Computed values

reduced-density amorphous InGaZnO4 (ρ = 5.24 g cm⁻³), O atom (bonded to 1 In, 2 Ga and 1 Zn; to 1 In and 2 Ga without the defect; 2.95 Å from the defect) at an O vacancy with one H 4.2 Å away (charge -1; as H on metal; the missing O was bonded to 2 In and 1 Zn; the metals nearest to the vacant site are In at 1.6 Å, In at 1.8 Å, Zn at 2.2 Å, Zn at 2.6 Å and In at 3.4 Å) by r2SCAN meta-GGA (remark: not checked against measurements; a learned potential made the glass; metals trap two of the electrons, and in HSE06 such forms are almost never as stable as charge +1; without the cell's charged background, about 0.2 eV higher per unit of positive charge; with the core hole its sign may differ) -> O 1s XPS binding energy shift (initial-state approximation) referenced to the mean of all O sites in the defect-free film 0.49 eV, O 1s binding energy shift without final-state effects, relative to the same atom in the absence of the defect 0.52 eV
amorphous gallium zinc oxide with an atomic Ga:Zn ratio of 1:1, O atom (bonded to 1 Ga and 3 Zn; 3.31 Å from the defect) at interstitial H (charge -1; as H on metal; nearest metals Ga at 1.5 Å, Zn at 2.8 Å, Zn at 2.9 Å, Ga at 3.1 Å and Ga at 3.2 Å) by r2SCAN meta-GGA (remark: not checked against measurements; a learned potential made the glass; usually not the lowest form at this charge; without the cell's charged background, about 0.2 eV higher per unit of positive charge; with the core hole its sign may differ) -> O 1s XPS binding energy shift (initial-state approximation) referenced to the mean of all O sites in the defect-free film 0.15 eV, O 1s binding energy shift without final-state effects, relative to the same atom in the absence of the defect -0.05 eV
amorphous indium zinc oxide with an atomic In:Zn ratio of 1:2, O atom (bonded to 2 In and 2 Zn; 3.81 Å from the defect) at an O vacancy with one H 2.9 Å away (charge -1; as H on metal; the missing O was bonded to 1 In and 3 Zn; the metals nearest to the vacant site are Zn at 1.5 Å, Zn at 1.6 Å, Zn at 1.9 Å, In at 2.7 Å and In at 2.9 Å) by r2SCAN meta-GGA (remark: not checked against measurements; a learned potential made the glass; metals trap two of the electrons, and in HSE06 such forms are almost never as stable as charge +1; without the cell's charged background, about 0.2 eV higher per unit of positive charge; with the core hole its sign may differ) -> O 1s XPS binding energy shift (initial-state approximation) referenced to the mean of all O sites in the defect-free film -0.11 eV, O 1s binding energy shift without final-state effects, relative to the same atom in the absence of the defect -0.24 eV
amorphous indium zinc oxide with an atomic In:Zn ratio of 2:1, O atom (bonded to 3 In and 1 Zn; 3.04 Å from the defect) at interstitial H (charge -1; as a hydroxyl; nearest metals In at 2.5 Å, Zn at 2.5 Å, In at 2.6 Å, In at 2.7 Å and In at 3.0 Å) by r2SCAN meta-GGA (remark: not checked against measurements; a learned potential made the glass; it may ionize in a larger cell; metals trap two of the electrons, and in HSE06 such forms are almost never as stable as charge +1; without the cell's charged background, about 0.2 eV higher per unit of positive charge; with the core hole its sign may differ) -> O 1s XPS binding energy shift (initial-state approximation) referenced to the mean of all O sites in the defect-free film -0.41 eV, O 1s binding energy shift without final-state effects, relative to the same atom in the absence of the defect -0.28 eV
amorphous indium gallium zinc oxide with an atomic ratio of In:Ga:Zn = 5:1:6, O atom (neighbours Ga at 1.91 Å (which has 3 O), In at 2.10 Å (5 O), In at 2.20 Å (5 O); 3.1 Å from the defect) at an O vacancy with one H 2.0 Å away (charge -1; as H on metal; the missing O was bonded to 1 In, 1 Ga and 1 Zn; the metals nearest to the vacant site are Zn at 1.6 Å, Ga at 1.7 Å, In at 2.3 Å, Zn at 3.4 Å and In at 3.4 Å) by r2SCAN meta-GGA (remark: not checked against measurements; a learned potential made the glass; it may ionize in a larger cell; metals trap two of the electrons, and in HSE06 such forms are almost never as stable as charge +1; without the cell's charged background, about 0.2 eV higher per unit of positive charge; with the core hole its sign may differ) -> O 1s XPS binding energy shift (initial-state approximation) referenced to the mean of all O sites in the defect-free film -0.52 eV, O 1s binding energy shift without final-state effects, relative to the same atom in the absence of the defect -0.40 eV
amorphous indium gallium oxide with an atomic In:Ga ratio of 1:2, O atom (bonded to 1 In and 2 Ga; 3.63 Å from the defect) at interstitial H (charge -1; as a hydroxyl; nearest metals In at 2.5 Å, In at 2.5 Å, In at 2.5 Å, Ga at 2.9 Å and Ga at 3.1 Å) by r2SCAN meta-GGA (remark: not checked against measurements; a learned potential made the glass; metals trap two of the electrons, and in HSE06 such forms are almost never as stable as charge +1; includes a lasting rearrangement of the glass; without the cell's charged background, about 0.2 eV higher per unit of positive charge; with the core hole its sign may differ) -> O 1s XPS binding energy shift (initial-state approximation) referenced to the mean of all O sites in the defect-free film 0.32 eV, O 1s binding energy shift without final-state effects, relative to the same atom in the absence of the defect 0.33 eV
amorphous indium gallium zinc oxide with an atomic ratio of In:Ga:Zn = 1:2:1, O atom (bonded to 2 Ga and 1 Zn; 2.81 Å from the defect) at interstitial H (charge +1; as a hydroxyl; nearest metals Ga at 2.3 Å, In at 2.6 Å, Ga at 2.8 Å, Ga at 2.8 Å and Ga at 2.9 Å) by r2SCAN meta-GGA (remark: not checked against measurements; a learned potential made the glass; without the cell's charged background, about 0.2 eV higher per unit of positive charge; with the core hole its sign may differ) -> O 1s XPS binding energy shift (initial-state approximation) referenced to the mean of all O sites in the defect-free film 0.44 eV, O 1s binding energy shift without final-state effects, relative to the same atom in the absence of the defect 0.22 eV
amorphous indium gallium zinc oxide with an atomic ratio of In:Ga:Zn = 1:4:1, O atom (bonded to 1 In and 2 Ga; 3.48 Å from the defect) at an O vacancy (charge 0; the missing O was bonded to 1 In, 1 Ga and 2 Zn; nearest metals Zn at 1.7 Å, In at 1.7 Å, Zn at 1.8 Å, Ga at 2.4 Å and Ga at 3.6 Å) by r2SCAN meta-GGA (remark: not checked against measurements; a learned potential made the glass; with the core hole its sign may differ) -> O 1s XPS binding energy shift (initial-state approximation) referenced to the mean of all O sites in the defect-free film 0.52 eV, O 1s binding energy shift without final-state effects, relative to the same atom in the absence of the defect -0.06 eV
amorphous Ga2O3, O atom (bonded to 3 Ga; 2.83 Å from the defect) at an O vacancy (charge 0; the missing O was bonded to 3 Ga; nearest metals Ga at 1.4 Å, Ga at 1.6 Å, Ga at 2.3 Å, Ga at 3.1 Å and Ga at 3.6 Å) by r2SCAN meta-GGA (remark: not checked against measurements; a learned potential made the glass; with the core hole its sign may differ) -> O 1s XPS binding energy shift (initial-state approximation) referenced to the mean of all O sites in the defect-free film 0.99 eV, O 1s binding energy shift without final-state effects, relative to the same atom in the absence of the defect 0.34 eV
amorphous indium gallium zinc oxide with an atomic ratio of In:Ga:Zn = 2:1:3, O atom (bonded to 1 In and 3 Zn; 3.05 Å from the defect) at an O vacancy holding one H (charge -1; as H on metal; the missing O was bonded to 1 In and 3 Zn; nearest metals Zn at 2.0 Å, Zn at 2.2 Å, In at 2.2 Å, Zn at 2.4 Å and Zn at 3.2 Å) by r2SCAN meta-GGA (remark: not checked against measurements; a learned potential made the glass; it may ionize in a larger cell; metals trap two of the electrons, and in HSE06 such forms are almost never as stable as charge +1; without the cell's charged background, about 0.2 eV higher per unit of positive charge; with the core hole its sign may differ) -> O 1s XPS binding energy shift (initial-state approximation) referenced to the mean of all O sites in the defect-free film -0.15 eV, O 1s binding energy shift without final-state effects, relative to the same atom in the absence of the defect 0.15 eV
amorphous indium gallium zinc oxide with an atomic ratio of In:Ga:Zn = 2:3:1, O atom (neighbours In at 2.04 Å (which has 5 O), In at 2.10 Å (6 O), In at 2.34 Å (4 O); 1.99 Å from the defect) at an O vacancy holding one H (charge -1; as H on metal; the missing O was bonded to 3 In and 1 Ga; nearest metals Ga at 2.0 Å, In at 2.3 Å, In at 2.3 Å, In at 2.4 Å and Ga at 2.8 Å) by r2SCAN meta-GGA (remark: not checked against measurements; a learned potential made the glass; it may ionize in a larger cell; metals trap two of the electrons, and in HSE06 such forms are almost never as stable as charge +1; includes a lasting rearrangement of the glass; without the cell's charged background, about 0.2 eV higher per unit of positive charge; with the core hole its sign may differ) -> O 1s XPS binding energy shift (initial-state approximation) referenced to the mean of all O sites in the defect-free film -0.66 eV, O 1s binding energy shift without final-state effects, relative to the same atom in the absence of the defect -0.88 eV
amorphous In-Ga oxide (In:Ga = 2:1), O atom (bonded to 1 In and 2 Ga; 2.59 Å from the defect) at an O vacancy with one H 2.8 Å away (charge -1; as H on metal; the missing O was bonded to 2 In and 2 Ga; the metals nearest to the vacant site are In at 1.8 Å, Ga at 1.9 Å, In at 2.2 Å, Ga at 2.5 Å and Ga at 3.6 Å) by r2SCAN meta-GGA (remark: not checked against measurements; a learned potential made the glass; metals trap two of the electrons, and in HSE06 such forms are almost never as stable as charge +1; includes a lasting rearrangement of the glass; without the cell's charged background, about 0.2 eV higher per unit of positive charge; with the core hole its sign may differ) -> O 1s XPS binding energy shift (initial-state approximation) referenced to the mean of all O sites in the defect-free film 0.07 eV, O 1s binding energy shift without final-state effects, relative to the same atom in the absence of the defect -0.07 eV
amorphous indium gallium zinc oxide with an atomic ratio of In:Ga:Zn = 3:2:1, O atom (bonded to 2 Ga and 1 Zn; to 2 Ga and 2 Zn without the defect; 3.66 Å from the defect) at interstitial H (charge -1; as a hydroxyl; nearest metals Ga at 2.4 Å, In at 2.8 Å, Zn at 2.9 Å, Zn at 3.0 Å and Ga at 3.6 Å) by r2SCAN meta-GGA (remark: not checked against measurements; a learned potential made the glass; it may ionize in a larger cell; metals trap two of the electrons, and in HSE06 such forms are almost never as stable as charge +1; includes a lasting rearrangement of the glass; without the cell's charged background, about 0.2 eV higher per unit of positive charge; with the core hole its sign may differ) -> O 1s XPS binding energy shift (initial-state approximation) referenced to the mean of all O sites in the defect-free film -0.36 eV, O 1s binding energy shift without final-state effects, relative to the same atom in the absence of the defect -0.92 eV
amorphous indium gallium zinc oxide with an atomic ratio of In:Ga:Zn = 5:1:3, O atom (bonded to 2 In and 2 Zn; to 2 In and 1 Zn without the defect; 3.69 Å from the defect) at interstitial H (charge -1; as a hydroxyl; nearest metals Zn at 2.4 Å, Zn at 2.5 Å, In at 2.7 Å, In at 3.0 Å and Zn at 3.1 Å) by r2SCAN meta-GGA (remark: not checked against measurements; a learned potential made the glass; it may ionize in a larger cell; metals trap two of the electrons, and in HSE06 such forms are almost never as stable as charge +1; without the cell's charged background, about 0.2 eV higher per unit of positive charge; with the core hole its sign may differ) -> O 1s XPS binding energy shift (initial-state approximation) referenced to the mean of all O sites in the defect-free film 0.18 eV, O 1s binding energy shift without final-state effects, relative to the same atom in the absence of the defect 0.57 eV
amorphous indium gallium oxide with an atomic In:Ga ratio of 3:1, O atom (bonded to 3 In; 3.57 Å from the defect) at interstitial H (charge -1; as H on metal; nearest metals In at 1.8 Å, In at 2.3 Å, Ga at 2.4 Å, Ga at 2.6 Å and Ga at 2.9 Å) by r2SCAN meta-GGA (remark: not checked against measurements; a learned potential made the glass; it may ionize in a larger cell; usually not the lowest form at this charge; without the cell's charged background, about 0.2 eV higher per unit of positive charge; with the core hole its sign may differ) -> O 1s XPS binding energy shift (initial-state approximation) referenced to the mean of all O sites in the defect-free film -0.41 eV, O 1s binding energy shift without final-state effects, relative to the same atom in the absence of the defect -0.05 eV
amorphous gallium zinc oxide with an atomic Ga:Zn ratio of 1:5, O atom (neighbours Ga at 1.82 Å (which has 4 O), Zn at 1.96 Å (4 O), Zn at 1.97 Å (4 O)), defect-free, quenched sample 4 by r2SCAN meta-GGA (remark: not checked against measurements; a learned potential made the glass) -> O 1s XPS binding energy shift (initial-state approximation) referenced to the mean of all O sites in the defect-free film -0.17 eV
amorphous indium gallium zinc oxide with an atomic ratio of In:Ga:Zn = 10:1:1, O atom (bonded to 2 In and 1 Ga; 2.76 Å from the defect) at an O vacancy (charge +2; the missing O was bonded to 4 In; nearest metals In at 2.1 Å, In at 2.4 Å, In at 2.4 Å, In at 2.7 Å and In at 3.6 Å) by r2SCAN meta-GGA (remark: not checked against measurements; a learned potential made the glass; without the cell's charged background, about 0.2 eV higher per unit of positive charge; with the core hole its sign may differ) -> O 1s XPS binding energy shift (initial-state approximation) referenced to the mean of all O sites in the defect-free film 0.17 eV, O 1s binding energy shift without final-state effects, relative to the same atom in the absence of the defect 0.50 eV
amorphous indium gallium zinc oxide with an atomic ratio of In:Ga:Zn = 3:1:1, O atom (bonded to 2 In and 2 Zn; to 3 In and 1 Zn without the defect; 3.79 Å from the defect) at an O vacancy (charge +2; the missing O was bonded to 3 In; nearest metals In at 2.4 Å, In at 2.5 Å, In at 3.0 Å, Zn at 3.1 Å and In at 3.2 Å) by r2SCAN meta-GGA (remark: not checked against measurements; a learned potential made the glass; without the cell's charged background, about 0.2 eV higher per unit of positive charge; with the core hole its sign may differ) -> O 1s XPS binding energy shift (initial-state approximation) referenced to the mean of all O sites in the defect-free film -0.14 eV, O 1s binding energy shift without final-state effects, relative to the same atom in the absence of the defect -0.29 eV
amorphous indium gallium zinc oxide with an atomic ratio of In:Ga:Zn = 2:1:2, O atom (bonded to 2 In and 2 Zn; 3.15 Å from the defect) at an O vacancy (charge +2; the missing O was bonded to 3 In; nearest metals In at 2.3 Å, In at 2.4 Å, In at 2.5 Å, Zn at 3.2 Å and In at 3.4 Å) by r2SCAN meta-GGA (remark: not checked against measurements; a learned potential made the glass; includes a lasting rearrangement of the glass; without the cell's charged background, about 0.2 eV higher per unit of positive charge; with the core hole its sign may differ) -> O 1s XPS binding energy shift (initial-state approximation) referenced to the mean of all O sites in the defect-free film 0.17 eV, O 1s binding energy shift without final-state effects, relative to the same atom in the absence of the defect 0.28 eV
amorphous indium gallium zinc oxide with an atomic ratio of In:Ga:Zn = 1:1:2, O atom (bonded to 2 Ga and 1 Zn; to 1 In, 2 Ga and 1 Zn without the defect; 3.02 Å from the defect) at interstitial H (charge -1; as a hydroxyl; nearest metals Ga at 2.3 Å, Zn at 2.5 Å, Ga at 2.5 Å, Ga at 2.8 Å and Zn at 3.0 Å) by r2SCAN meta-GGA (remark: not checked against measurements; a learned potential made the glass; metals trap two of the electrons, and in HSE06 such forms are almost never as stable as charge +1; includes a lasting rearrangement of the glass; without the cell's charged background, about 0.2 eV higher per unit of positive charge; with the core hole its sign may differ) -> O 1s XPS binding energy shift (initial-state approximation) referenced to the mean of all O sites in the defect-free film -0.27 eV, O 1s binding energy shift without final-state effects, relative to the same atom in the absence of the defect -0.47 eV
amorphous indium gallium zinc oxide with an atomic ratio of In:Ga:Zn = 1:1:4, O atom (neighbours Ga at 1.82 Å (which has 4 O), Zn at 1.90 Å (3 O), Zn at 1.95 Å (4 O); 3.13 Å from the defect) at an O vacancy (charge 0; the missing O was bonded to 3 Zn; nearest metals Zn at 1.6 Å, Zn at 1.7 Å, Zn at 2.1 Å, Zn at 3.0 Å and Zn at 3.0 Å) by r2SCAN meta-GGA (remark: not checked against measurements; a learned potential made the glass; with the core hole its sign may differ) -> O 1s XPS binding energy shift (initial-state approximation) referenced to the mean of all O sites in the defect-free film -0.14 eV, O 1s binding energy shift without final-state effects, relative to the same atom in the absence of the defect 0.30 eV
amorphous indium zinc oxide with an atomic In:Zn ratio of 1:3, O atom (bonded to 1 In and 3 Zn; 3.42 Å from the defect) at an O vacancy (charge +2; the missing O was bonded to 2 In and 1 Zn; nearest metals In at 2.4 Å, In at 2.4 Å, Zn at 2.7 Å, Zn at 3.0 Å and Zn at 3.4 Å) by r2SCAN meta-GGA (remark: not checked against measurements; a learned potential made the glass; without the cell's charged background, about 0.2 eV higher per unit of positive charge; with the core hole its sign may differ) -> O 1s XPS binding energy shift (initial-state approximation) referenced to the mean of all O sites in the defect-free film 0.07 eV, O 1s binding energy shift without final-state effects, relative to the same atom in the absence of the defect -0.21 eV
amorphous gallium zinc oxide with an atomic Ga:Zn ratio of 5:1, O atom (bonded to 2 Ga and 1 Zn; 3.93 Å from the defect) at interstitial H (charge -1; as a hydroxyl; nearest metals Ga at 2.5 Å, Ga at 2.8 Å, Ga at 2.8 Å, Ga at 2.8 Å and Zn at 3.2 Å) by r2SCAN meta-GGA (remark: not checked against measurements; a learned potential made the glass; metals trap two of the electrons; without the cell's charged background, about 0.2 eV higher per unit of positive charge; with the core hole its sign may differ) -> O 1s XPS binding energy shift (initial-state approximation) referenced to the mean of all O sites in the defect-free film 0.13 eV, O 1s binding energy shift without final-state effects, relative to the same atom in the absence of the defect 0.19 eV
amorphous indium gallium zinc oxide with an atomic ratio of In:Ga:Zn = 3:1:2, O atom (bonded to 3 In; to 4 In without the defect; 3.61 Å from the defect) at an O vacancy with one H 2.0 Å away (charge -1; as H on metal; the missing O was bonded to 3 In; the metals nearest to the vacant site are In at 1.7 Å, In at 1.7 Å, In at 2.2 Å, Ga at 3.6 Å and Ga at 3.6 Å) by r2SCAN meta-GGA (remark: not checked against measurements; a learned potential made the glass; metals trap two of the electrons, and in HSE06 such forms are almost never as stable as charge +1; without the cell's charged background, about 0.2 eV higher per unit of positive charge; with the core hole its sign may differ) -> O 1s XPS binding energy shift (initial-state approximation) referenced to the mean of all O sites in the defect-free film -0.20 eV, O 1s binding energy shift without final-state effects, relative to the same atom in the absence of the defect -0.23 eV
amorphous In-Zn oxide (In:Zn = 5:1), O atom (bonded to 3 In and 1 Zn; 3.14 Å from the defect) at an O vacancy (charge 0; the missing O was bonded to 3 In; nearest metals In at 1.7 Å, In at 1.8 Å, In at 2.1 Å, In at 3.5 Å and In at 3.8 Å) by r2SCAN meta-GGA (remark: not checked against measurements; a learned potential made the glass; it may ionize in a larger cell; with the core hole its sign may differ) -> O 1s XPS binding energy shift (initial-state approximation) referenced to the mean of all O sites in the defect-free film 0.17 eV, O 1s binding energy shift without final-state effects, relative to the same atom in the absence of the defect 0.16 eV
amorphous In-Zn oxide (In:Zn = 1:5), O atom (bonded to 1 In and 3 Zn; 2.79 Å from the defect) at interstitial H (charge -1; as H on metal; nearest metals Zn at 1.7 Å, Zn at 1.8 Å, Zn at 2.2 Å, Zn at 2.7 Å and Zn at 2.7 Å) by r2SCAN meta-GGA (remark: not checked against measurements; a learned potential made the glass; usually not the lowest form at this charge; without the cell's charged background, about 0.2 eV higher per unit of positive charge; with the core hole its sign may differ) -> O 1s XPS binding energy shift (initial-state approximation) referenced to the mean of all O sites in the defect-free film 0.64 eV, O 1s binding energy shift without final-state effects, relative to the same atom in the absence of the defect -0.11 eV
amorphous indium gallium oxide with an atomic In:Ga ratio of 1:5, O atom (bonded to 2 In and 2 Ga; 2.54 Å from the defect) at interstitial H (charge +1; as a hydroxyl; nearest metals Ga at 2.3 Å, Ga at 2.5 Å, In at 2.8 Å, Ga at 2.8 Å and In at 3.3 Å) by r2SCAN meta-GGA (remark: not checked against measurements; a learned potential made the glass; includes a lasting rearrangement of the glass; without the cell's charged background, about 0.2 eV higher per unit of positive charge; with the core hole its sign may differ) -> O 1s XPS binding energy shift (initial-state approximation) referenced to the mean of all O sites in the defect-free film -0.22 eV, O 1s binding energy shift without final-state effects, relative to the same atom in the absence of the defect -0.16 eV
amorphous indium gallium zinc oxide with an atomic ratio of In:Ga:Zn = 1:3:6, O atom (bonded to 2 Ga and 1 Zn; 3.80 Å from the defect) at interstitial H (charge -1; as a hydroxyl; nearest metals Zn at 2.3 Å, Zn at 2.3 Å, Zn at 2.6 Å, Zn at 2.7 Å and In at 2.8 Å) by r2SCAN meta-GGA (remark: not checked against measurements; a learned potential made the glass; metals trap two of the electrons, and in HSE06 such forms are almost never as stable as charge +1; without the cell's charged background, about 0.2 eV higher per unit of positive charge; with the core hole its sign may differ) -> O 1s XPS binding energy shift (initial-state approximation) referenced to the mean of all O sites in the defect-free film -0.25 eV, O 1s binding energy shift without final-state effects, relative to the same atom in the absence of the defect -0.08 eV
amorphous gallium zinc oxide with an atomic Ga:Zn ratio of 1:2, O atom (bonded to 2 Ga and 2 Zn; 2.99 Å from the defect) at an O vacancy (charge 0; the missing O was bonded to 3 Ga; nearest metals Ga at 1.4 Å, Ga at 1.7 Å, Ga at 2.4 Å, Zn at 3.4 Å and Zn at 3.7 Å) by r2SCAN meta-GGA (remark: not checked against measurements; a learned potential made the glass; includes a lasting rearrangement of the glass; with the core hole its sign may differ) -> O 1s XPS binding energy shift (initial-state approximation) referenced to the mean of all O sites in the defect-free film 0.28 eV, O 1s binding energy shift without final-state effects, relative to the same atom in the absence of the defect -0.07 eV
amorphous In-Ga-Zn oxide (In:Ga:Zn = 1:3:2), O atom (bonded to 2 Ga and 1 Zn; 2.94 Å from the defect) at an O vacancy with one H 3.9 Å away (charge -1; as H on metal; the missing O was bonded to 2 Ga and 1 Zn; the metals nearest to the vacant site are Zn at 1.2 Å, Ga at 1.8 Å, Ga at 2.2 Å, Zn at 3.1 Å and Zn at 3.6 Å) by r2SCAN meta-GGA (remark: not checked against measurements; a learned potential made the glass; metals trap two of the electrons, and in HSE06 such forms are almost never as stable as charge +1; includes a lasting rearrangement of the glass; without the cell's charged background, about 0.2 eV higher per unit of positive charge; with the core hole its sign may differ) -> O 1s XPS binding energy shift (initial-state approximation) referenced to the mean of all O sites in the defect-free film -0.37 eV, O 1s binding energy shift without final-state effects, relative to the same atom in the absence of the defect -0.23 eV
amorphous In-Ga oxide (In:Ga = 1:1), O atom (bonded to 2 In and 1 Ga; 3.49 Å from the defect) at interstitial H (charge +1; as a hydroxyl; nearest metals In at 2.6 Å, In at 2.6 Å, In at 3.0 Å, In at 3.4 Å and In at 3.4 Å) by r2SCAN meta-GGA (remark: not checked against measurements; a learned potential made the glass; without the cell's charged background, about 0.2 eV higher per unit of positive charge; with the core hole its sign may differ) -> O 1s XPS binding energy shift (initial-state approximation) referenced to the mean of all O sites in the defect-free film -0.31 eV, O 1s binding energy shift without final-state effects, relative to the same atom in the absence of the defect -0.04 eV